First-principles data

Crystal & Space group & Functional & States at Fermi level with spin-orbit coupling [per eV per atom] & Cohesive energy with spin-orbit coupling [eV/atom] \\
\hline
Ta2MnAl3 & R-3m & DFT-r2SCAN & 0.49 & 5.21 \\